{"formula": "indium antimony telluride", "sg": "C2/c, No. 15", "xc": "DFT (PBEsol)", "formation energy per atom [eV per atom]": -0.22}
{"formula": "MgSc2Hf", "sg": "R-3m", "xc": "HSE06 hybrid DFT", "remark": "doubtful: it includes the strain energy of another functional's geometry", "formation energy per atom [eV per atom]": 0.01}